Within harmonic transition-state theory on RPBE//rev-vdW-DF2, Ru(CH₂CHCHCH)_ads → Ru_ads + CH₂CHCHCH_ads on ruthenium (101̄5) is found to have a log10 of the forward rate constant in s⁻¹ (200 °C) of 6.3, a log10 of the forward rate constant in s⁻¹ (300 °C) of 7.4, a log10 of the forward rate constant in s⁻¹ (400 °C) of 8.2 and a log10 of the backward rate constant in s⁻¹ (300 °C, per site at unit coverages) of 12.6.

Within harmonic transition-state theory on r2SCAN+rVV10//rev-vdW-DF2, the reaction Mo((CH3)3CN)2(N(CH3)2)2* → Mo((CH3)3CN)(N(CH3)2)2* + (CH3)3CN* on Mo(110) precovered with 1.7 N(CH3)2 per nm² (1.75 nm² surface supercell) (remark: the same calculation in rev-vdW-DF2 missed its lab check on clean surfaces' barriers; may be too fast, as any rise to the separated fragments isn't counted) is found to have a log10 of the forward rate constant in s⁻¹ (200 °C) of 12.2, a log10 of the forward rate constant in s⁻¹ (300 °C) of 12.4, a log10 of the forward rate constant in s⁻¹ (400 °C) of 12.5 and a log10 of the reaction probability per collision from the gas (300 °C, if the layer doesn't block it) of 0.0.

Within harmonic transition-state theory on r2SCAN+rVV10//rev-vdW-DF2, decomposition of adsorbed SiH(CH₃)₂ to adsorbed SiHCH₃ and adsorbed CH₃ on the Ir(111) surface (remark: the same calculation in rev-vdW-DF2 missed its lab check on barriers; the path may rise further; only an estimate, as no saddle converged; a reactant or product has no intact minimum; further bonds break past the saddle) is found to have a log10 of the forward rate constant in s⁻¹ (200 °C) of 11.0, a log10 of the forward rate constant in s⁻¹ (300 °C) of 11.2 and a log10 of the forward rate constant in s⁻¹ (400 °C) of 11.3.

Within harmonic transition-state theory on rev-vdW-DF2, the elementary step AlHF₂* + * → AlHF* + F* on W(110) (remark: this method missed its lab check on barriers) is found to have a log10 of the forward rate constant in s⁻¹ (200 °C) of 7.3, a log10 of the forward rate constant in s⁻¹ (300 °C) of 8.3, a log10 of the forward rate constant in s⁻¹ (400 °C) of 9.0, a log10 of the backward rate constant in s⁻¹ (300 °C, per site at unit coverages) of 10.7 and a log10 of the reaction probability per collision from the gas (300 °C) of 0.0.

the reaction BCl* + H* → HCl* + B* on Rh(111) was studied in harmonic transition-state theory on RPBE//rev-vdW-DF2, where its log10 of the forward rate constant in s⁻¹ (200 °C, per site at unit coverages) equals -8.7, its log10 of the forward rate constant in s⁻¹ (300 °C, per site at unit coverages) equals -4.9, its log10 of the forward rate constant in s⁻¹ (400 °C, per site at unit coverages) equals -2.1 and its log10 of the backward rate constant in s⁻¹ (300 °C, per site at unit coverages) equals 10.5.

Within harmonic transition-state theory on optB88-vdW//rev-vdW-DF2, Ru(C₂H₄)Cl₃(ads) → RuCl₃(ads) + C₂H₄(ads) on RuAl(100) with Al termination (remark: the same calculation in rev-vdW-DF2 missed its lab check on barriers; the program warned about an electronic state) is found to have a log10 of the forward rate constant in s⁻¹ (200 °C) of 0.0, a log10 of the forward rate constant in s⁻¹ (300 °C) of 2.5 and a log10 of the forward rate constant in s⁻¹ (400 °C) of 4.3.

Within harmonic transition-state theory on optB88-vdW//rev-vdW-DF2, the surface reaction CH₃CH(CH₃)CH₃_ads → CH₃CH(CH₂)CH₃_ads + H_ads on RhAl(110), Al/Rh termination (remark: the same calculation in rev-vdW-DF2 missed its lab check on barriers) is found to have a log10 of the forward rate constant in s⁻¹ (200 °C) of 2.7, a log10 of the forward rate constant in s⁻¹ (300 °C) of 4.4, a log10 of the forward rate constant in s⁻¹ (400 °C) of 5.6, a log10 of the backward rate constant in s⁻¹ (300 °C, per site at unit coverages) of 8.3 and a log10 of the reaction probability per collision from the gas (300 °C) of -6.4.

the reaction Ta(CH3)Cl* → Ta(CH3)* + Cl* on Si-terminated TaSi2(10-12) was studied in harmonic transition-state theory on rev-vdW-DF2 (remark: this method missed its lab check on barriers), where its log10 of the forward rate constant in s⁻¹ (200 °C) equals 6.2, its log10 of the forward rate constant in s⁻¹ (300 °C) equals 7.5, its log10 of the forward rate constant in s⁻¹ (400 °C) equals 8.5 and its log10 of the backward rate constant in s⁻¹ (300 °C, per site at unit coverages) equals 9.5.

Within harmonic transition-state theory on optB88-vdW//rev-vdW-DF2, Mo(NH)Br* → MoBr* + NH* on the Mo/N-terminated β-Mo₂N(001) surface (remark: the same calculation in rev-vdW-DF2 missed its lab check on barriers; the surface itself rearranges; a much lower path may exist) is found to have a log10 of the forward rate constant in s⁻¹ (200 °C) of 0.2, a log10 of the forward rate constant in s⁻¹ (300 °C) of 2.4, a log10 of the forward rate constant in s⁻¹ (400 °C) of 3.9 and a log10 of the backward rate constant in s⁻¹ (300 °C, per site at unit coverages) of 6.7.

SiH₃F* ⟶ SiH₂F* + H* at the Ni-terminated (100) facet of δ-phase Ni₂Si (lattice constants b < a < c) was studied in harmonic transition-state theory on optB88-vdW//rev-vdW-DF2 (remark: the same calculation in rev-vdW-DF2 missed its lab check on barriers; it probably has a faster way to split), where its log10 of the forward rate constant in s⁻¹ (200 °C) equals 11.2, its log10 of the forward rate constant in s⁻¹ (300 °C) equals 11.6, its log10 of the forward rate constant in s⁻¹ (400 °C) equals 11.8, its log10 of the backward rate constant in s⁻¹ (300 °C, per site at unit coverages) equals 9.7 and its log10 of the reaction probability per collision from the gas (300 °C) equals 0.0.

the reaction Al(CH3CH(CH2)CH3)(CH3)* → Al(CH3CH(CH2)CH3)* + CH3* on Al-terminated γ-TiAl(110) was studied in harmonic transition-state theory on RPBE//rev-vdW-DF2, where its log10 of the forward rate constant in s⁻¹ (200 °C) equals 12.7, its log10 of the forward rate constant in s⁻¹ (300 °C) equals 12.7, its log10 of the forward rate constant in s⁻¹ (400 °C) equals 12.7 and its log10 of the backward rate constant in s⁻¹ (300 °C, per site at unit coverages) equals 9.9.

the MoSi₂(110) surface step MoO₂(a) → MoO(a) + O(a) (tetragonal phase, Mo/Si-terminated) was studied in harmonic transition-state theory on r2SCAN+rVV10//rev-vdW-DF2 (remark: the same calculation in rev-vdW-DF2 missed its lab check on barriers), where its log10 of the forward rate constant in s⁻¹ (200 °C) equals -3.2, its log10 of the forward rate constant in s⁻¹ (300 °C) equals -0.5, its log10 of the forward rate constant in s⁻¹ (400 °C) equals 1.5 and its log10 of the backward rate constant in s⁻¹ (300 °C, per site at unit coverages) equals 7.6.

Within harmonic transition-state theory on optB88-vdW//rev-vdW-DF2, Br atom transfer from adsorbed SiBrI₃ to the Si-terminated (112) surface of tetragonal WSi₂, leaving SiI₃* (remark: the same calculation in rev-vdW-DF2 missed its lab check on barriers; an adsorbate has partly split; the barrier may be far too high, as the path may not begin at the reactant's lowest pose; the saddle is mainly another motion than the bond's breaking; further bonds break past the saddle) is found to have a log10 of the forward rate constant in s⁻¹ (200 °C) of 2.7, a log10 of the forward rate constant in s⁻¹ (300 °C) of 4.3 and a log10 of the forward rate constant in s⁻¹ (400 °C) of 5.5.

Within harmonic transition-state theory on r2SCAN+rVV10//rev-vdW-DF2, H atom transfer from adsorbed CH₃CH₂CH₂ to the Si-terminated Mo₃Si(110) surface, leaving CH₃CHCH₂* (remark: the same calculation in rev-vdW-DF2 missed its lab check on barriers) is found to have a log10 of the forward rate constant in s⁻¹ (200 °C) of 1.5, a log10 of the forward rate constant in s⁻¹ (300 °C) of 3.4, a log10 of the forward rate constant in s⁻¹ (400 °C) of 4.8 and a log10 of the backward rate constant in s⁻¹ (300 °C, per site at unit coverages) of 9.9.

the reaction Al(CH3CH(CH2)CH3)3* → Al(CH3CH(CH2)CH3)2* + CH3CH(CH2)CH3* on Al-terminated Al3Ti(110) was studied in harmonic transition-state theory on r2SCAN+rVV10//rev-vdW-DF2 (remark: the same calculation in rev-vdW-DF2 missed its lab check on barriers), where its log10 of the forward rate constant in s⁻¹ (200 °C) equals 12.2, its log10 of the forward rate constant in s⁻¹ (300 °C) equals 12.3, its log10 of the forward rate constant in s⁻¹ (400 °C) equals 12.3, its log10 of the backward rate constant in s⁻¹ (300 °C, per site at unit coverages) equals 7.7 and its log10 of the reaction probability per collision from the gas (300 °C) equals 0.0.

decomposition of adsorbed Al(CH₃)₂ to adsorbed Al(CH₃) and adsorbed CH₃ on the Ni(111) surface was studied in harmonic transition-state theory on optB88-vdW//rev-vdW-DF2 (remark: the same calculation in rev-vdW-DF2 missed its lab check on barriers), where its log10 of the forward rate constant in s⁻¹ (200 °C) equals 12.1, its log10 of the forward rate constant in s⁻¹ (300 °C) equals 12.2, its log10 of the forward rate constant in s⁻¹ (400 °C) equals 12.2 and its log10 of the backward rate constant in s⁻¹ (300 °C, per site at unit coverages) equals 8.7.